DFT results

- NiCu$_2$ (#12), P = 16 GPa: CHGNet 0.3.0 (machine-learned potential) volume 11 Å³/atom
- ZrSO (#62): PET-MAD-S 1.6+D3(BJ) (machine-learned potential) lowest optical phonon at the zone centre (negative if imaginary) 71.53 cm⁻¹
- KHgF$_3$ (#221): HSE12s Poisson's ratio (Hill average) 0.383, longitudinal speed of sound in a polycrystal 3.862 km/s, transverse speed of sound in a polycrystal 1.681 km/s, elastic Debye temperature 214.0 K
- K2NiF4-type Ca2GeO4 (I4/mmm): LC-ωPBE theoretical smallest direct gap 11.28 eV
- antifluorite K2ReCl6 (Fm-3m): vdW-DF-cx (remark: not the ground state) largest spin moment on one atom 2.156 μB; vs observed: ordered moment = 2.7 μB (for Re, neutron diffraction)
- Ba2Ta3O8 (C2/m): PET-OMat-S (machine-learned potential) (remark: doubtful: it relaxed to a cell whose proportions differ from the given one's by over 8%) volume 16 Å³/atom
- Rh$_5$Ni$_2$ (#139), P = 2 GPa: PBEsol+DMFT largest lasting moment of a d shell in the paramagnet 0.271 μB, largest instantaneous moment of a d shell 1.318 μB, mass enhancement of the quasiparticles 1.501
- Cu2HgGeTe4 (Aem2): hybrid DFT (HSE06) (remark: doubtful: it includes the strain energy of another functional's geometry) energy relative to the I-42m order 71.89 meV/atom